DFT results

When a complex of a tungsten atom occupying a hafnium lattice site and a calcium atom occupying a hafnium lattice site in monoclinic hafnia [P2_1/c, no. 14] (charge -1, spin 1/2, about C1 symmetry, nucleus: O with 1 W at 2.14 Å and 3 Hf at 2.16 to 2.26 Å, 2.14 Å from the atom with the most spin) is calculated with PBEsol on HSE06 geometries, the isotropic ¹⁷O hyperfine coupling a is -0.64 MHz, the axial ¹⁷O hyperfine coupling b (A∥ = a + 2b) is -3.77 MHz, the quadrupole coupling eQVzz/h of ¹⁷O is -1.97 MHz and the net spin on the atom (in its Voronoi cell) is 0.034 electrons.

We ran r2SCAN+rVV10 on rev-vdW-DF2 geometries on an ordered monolayer of the alcohol C18H38O (R-OH → RO* + ½ H2, R = octadecyl) on bare Pt(111) surface (remark: this kind of calculation missed its lab check) and found that its packing density with the lowest energy per molecule (out of 3.75, 4.28 and 5) is 3.75 molecules/nm².

We ran RPBE on r2SCAN geometries on one impact of a neutral 15 eV Ar atom on rearranged form of bare β-Si3N4(0001) (incident along the normal, on a line that passes 1.78 Å from N 0.8 Å below the top and 0.46 Å from Si 1.9 Å below the top, slab at 0 K, at the moment of the greatest force on the projectile) (remark: not checked against measurements; one trajectory, not a mean) and found that its potential energy (relative to the slab at rest and the projectile far away) is 10.00 eV.

When a free-standing 1.6 nm thick (110) film of Ta2Si [I4/mcm] (15 atomic layers, both faces Ta-terminated and cut 0.75 Å above the next Si layer) is calculated with r2SCAN meta-GGA, the density of states at the Fermi level is 0.662 states/(eV atom).